crystal & symmetry & system & theory & result \\
\hline
Hf1 O4 Zr1 & Pc & - & LDA & mean atomic volume 11.2 Å^3/atom \\
ZrCrN2 & P4/mmm & +2.25% biaxial strain in the (001) plane, other dimensions held & r²SCAN & net magnetization 0.82 μB/atom \\